Calculated properties

DFT (r2SCAN) run on Cu substituting for Si at the (011) twin boundary in MnP-type NiSi, 1.51 solute atoms per nm² (remark: the solute's site lies off the boundary plane) finished: smallest distance between an copper atom and any nickel atom = 2.33 Å, smallest distance between an copper atom and any silicon atom = 2.49 Å, net atomic charge of the Cu solute from Bader analysis = 0.04 e, normal expansion relative to the clean grain boundary = -0.05 Å